DFT results

DFT-r2SCAN predicts that Bi on In's site in InAl3As4 [P-43m] (an ordered alloy) has a Bader charge of the Bi atom (defect charge +2) of 0.61 e, a Bader charge of the Bi atom (defect charge +1) of 0.66 e and a Bader charge of the Bi atom (defect charge 0) of 0.70 e.